DFT results

crystal & symmetry & method & result \\
\hline
AgTeSe$_2$ & P4/mmm, tetragonal & r²SCAN+rVV10 & mean Bader atomic volume of silver 19.5 Å³; mean Bader atomic volume of tellurium 25.0 Å³; mean Bader atomic volume of selenium 24.6 Å³ \\
SrMg2Ni9 & R-3m & DFT-r2SCAN & mean Bader atomic volume of strontium 15.3 Å³; mean Bader atomic volume of magnesium 5.9 Å³; mean Bader atomic volume of nickel 14.9 Å³ \\
ZnZr$_4$N$_3$ & P6$_3$/mmc, hexagonal & DFT-r2SCAN & mean Bader atomic volume of zinc 23.1 Å³; mean Bader atomic volume of zirconium 13.0 Å³; mean Bader atomic volume of nitrogen 12.6 Å³ \\
Nb$_5$Bi$_4$ & I4/m, tetragonal & DFT-r2SCAN & mean Bader atomic volume of niobium 17.7 Å³; mean Bader atomic volume of bismuth 29.4 Å³ \\
Rh2FeAl & P4/mmm & DFT-r2SCAN & mean Bader atomic volume of rhodium 18.8 Å³; mean Bader atomic volume of iron 10.0 Å³; mean Bader atomic volume of aluminum 5.3 Å³ \\
La$_6$InBi & P4/mmm, tetragonal & DFT-r2SCAN & mean Bader atomic volume of lanthanum 29.7 Å³; mean Bader atomic volume of indium 41.1 Å³; mean Bader atomic volume of bismuth 42.7 Å³ \\
Pd$_2$Au$_3$Al$_2$ & C2/m, monoclinic & DFT-r2SCAN & mean Bader atomic volume of palladium 19.1 Å³; mean Bader atomic volume of gold 19.7 Å³; mean Bader atomic volume of aluminum 6.6 Å³ \\
BaAgZnSb$_2$ & I$\bar{4}$m2, tetragonal & r²SCAN+rVV10 & mean Bader atomic volume of barium 28.3 Å³; mean Bader atomic volume of silver 22.3 Å³; mean Bader atomic volume of zinc 17.6 Å³; mean Bader atomic volume of antimony 33.5 Å³ \\